Task: estimate the scalar-relativistic Hartree-Fock result for an isolated neutral Sc–W atom pair (unrestricted formalism, lowest electronic state obtained) (remark: unlike r2SCAN's).
Answer: number of unpaired electrons (nα − nβ) at r = 1.4 Å 3, number of unpaired electrons (nα − nβ) at r = 1.5 Å 3 and number of unpaired electrons (nα − nβ) at r = 1.6 Å 3

Task: estimate the scalar-relativistic r2SCAN result for an isolated neutral Ni–I atom pair (unrestricted formalism, lowest electronic state obtained) (remark: spin-contaminated, so the true ground state's may differ).
Answer: number of unpaired electrons (nα − nβ) at r = 0.35 Å 1

Task: estimate the scalar-relativistic r2SCAN result for a neutral V atom interacting with a second neutral V atom in vacuum (unrestricted formalism, lowest electronic state obtained).
Answer: number of unpaired electrons (nα − nβ) at r = 1.2 Å 0.00, number of unpaired electrons (nα − nβ) at r = 1.3 Å 2, number of unpaired electrons (nα − nβ) at r = 1.4 Å 2 and number of unpaired electrons (nα − nβ) at r = 1.5 Å 2

Q: What does scalar-relativistic LDA give for an isolated neutral P–Re atom pair (unrestricted formalism, lowest electronic state obtained) (remark: unlike r2SCAN's)?
A: The number of unpaired electrons (nα − nβ) at r = 0.7 Å is 0.00, the number of unpaired electrons (nα − nβ) at r = 0.8 Å is 0.00, the number of unpaired electrons (nα − nβ) at r = 1.2 Å is 0.00, the number of unpaired electrons (nα − nβ) at r = 1.4 Å is 2, the number of unpaired electrons (nα − nβ) at r = 1.5 Å is 2 and the number of unpaired electrons (nα − nβ) at r = 1.6 Å is 2.

Q: What does scalar-relativistic MP2 give for an isolated neutral Al–Nb atom pair (unrestricted formalism, lowest electronic state obtained) (remark: less sure, as one determinant describes the pair poorly; unlike r2SCAN's)?
A: The number of unpaired electrons (nα − nβ) at r = 1.8 Å is 0.00.

Task: estimate the scalar-relativistic MP2 result for an isolated neutral Ne–Zr atom pair (unrestricted formalism, lowest electronic state obtained) (remark: unlike r2SCAN's).
Answer: number of unpaired electrons (nα − nβ) at r = 1.1 Å 2, number of unpaired electrons (nα − nβ) at r = 1.2 Å 2, number of unpaired electrons (nα − nβ) at r = 1.3 Å 2, number of unpaired electrons (nα − nβ) at r = 1.4 Å 2, number of unpaired electrons (nα − nβ) at r = 1.5 Å 2 and number of unpaired electrons (nα − nβ) at r = 2 Å 2

Q: What does scalar-relativistic r2SCAN give for an isolated neutral C–Si atom pair (unrestricted formalism, lowest electronic state obtained) (remark: spin-contaminated, so the true ground state's may differ)?
A: The number of unpaired electrons (nα − nβ) at r = 1.2 Å is 0.00 and the number of unpaired electrons (nα − nβ) at r = 1.3 Å is 0.00.

Task: estimate the scalar-relativistic Hartree-Fock result for an isolated pair of neutral Fe and Sb atoms (lowest electronic state found, spin-unrestricted) (remark: unlike r2SCAN's).
Answer: number of unpaired electrons (nα − nβ) at r = 2 Å 3 and number of unpaired electrons (nα − nβ) at r = 2.2 Å 3

Q: What does scalar-relativistic LDA give for an isolated neutral Li–Re atom pair (unrestricted formalism, lowest electronic state obtained) (remark: unlike r2SCAN's)?
A: The number of unpaired electrons (nα − nβ) at r = 0.9 Å is 2 and the number of unpaired electrons (nα − nβ) at r = 1 Å is 2.

Q: What does scalar-relativistic Hartree-Fock give for an isolated neutral He–Hf atom pair (unrestricted formalism, lowest electronic state obtained) (remark: unlike r2SCAN's)?
A: The number of unpaired electrons (nα − nβ) at r = 0.25 Å is 6, the number of unpaired electrons (nα − nβ) at r = 0.3 Å is 6 and the number of unpaired electrons (nα − nβ) at r = 0.45 Å is 4.

Q: What does scalar-relativistic CCSD(T) give for an isolated neutral Be–Ar atom pair (unrestricted formalism, lowest electronic state obtained) (remark: unlike r2SCAN's)?
A: The number of unpaired electrons (nα − nβ) at r = 0.7 Å is 0.00.

Task: estimate the scalar-relativistic CCSD(T) result for an isolated pair of neutral I and Re atoms (lowest electronic state found, spin-unrestricted) (remark: unlike r2SCAN's).
Answer: number of unpaired electrons (nα − nβ) at r = 0.6 Å 2

Task: estimate the scalar-relativistic Hartree-Fock result for an isolated pair of neutral Se and Zr atoms (lowest electronic state found, spin-unrestricted) (remark: unlike r2SCAN's).
Answer: number of unpaired electrons (nα − nβ) at r = 0.3 Å 0.00, number of unpaired electrons (nα − nβ) at r = 1 Å 2 and number of unpaired electrons (nα − nβ) at r = 1.1 Å 4

Task: estimate the scalar-relativistic MP2 result for an isolated pair of neutral Cl and La atoms (lowest electronic state found, spin-unrestricted) (remark: unlike r2SCAN's).
Answer: number of unpaired electrons (nα − nβ) at r = 0.4 Å 0.00, number of unpaired electrons (nα − nβ) at r = 1 Å 0.00, number of unpaired electrons (nα − nβ) at r = 1.2 Å 0.00, number of unpaired electrons (nα − nβ) at r = 1.5 Å 0.00, number of unpaired electrons (nα − nβ) at r = 1.6 Å 0.00 and number of unpaired electrons (nα − nβ) at r = 2 Å 0.00

Task: estimate the scalar-relativistic r2SCAN result for an isolated neutral Y–Nb atom pair (unrestricted formalism, lowest electronic state obtained) (remark: spin-contaminated, so the true ground state's may differ).
Answer: number of unpaired electrons (nα − nβ) at r = 0.3 Å 0.00, number of unpaired electrons (nα − nβ) at r = 1.3 Å 0.00, number of unpaired electrons (nα − nβ) at r = 1.4 Å 0.00, number of unpaired electrons (nα − nβ) at r = 1.5 Å 0.00, number of unpaired electrons (nα − nβ) at r = 1.6 Å 0.00 and number of unpaired electrons (nα − nβ) at r = 1.8 Å 0.00

Q: What does scalar-relativistic r2SCAN give for an isolated pair of neutral Zr and Sn atoms (lowest electronic state found, spin-unrestricted)?
A: The number of unpaired electrons (nα − nβ) at r = 1.4 Å is 2, the number of unpaired electrons (nα − nβ) at r = 1.5 Å is 2, the number of unpaired electrons (nα − nβ) at r = 1.6 Å is 2, the number of unpaired electrons (nα − nβ) at r = 1.8 Å is 2, the number of unpaired electrons (nα − nβ) at r = 2 Å is 2 and the number of unpaired electrons (nα − nβ) at r = 2.2 Å is 2.